1. tetragonal La2CuIn (P4/mmm): r2SCAN meta-GGA bulk modulus B0 52 GPa
2. rhombohedral Bi2Ge2Te5 (R3m): r2SCAN+rVV10 modulus of rigidity 17.5 GPa, E-modulus 44.4 GPa, Poisson ratio (ν) 0.26, density ρ 6.99 g/cm^3, bulk modulus B 30.0 GPa, Ranganathan–Ostoja-Starzewski anisotropy index 0.79; vs experiment: Bi2Ge2Te5 (trigonal, P-3m1): density 7.244 g/cm³ (calculated from lattice parameters)